Calculated properties

r²SCAN run on α-quartz SiO2 (P3_221, #154), substitutional N impurity at the O site (N_O), charge -1, atom: O with 2 Si at 1.59 to 1.66 Å, 2.8 Å from the defect finished: net Bader charge on O in the ground state = -1.62 e, change in O Bader charge relative to the perfect crystal = 0.00 e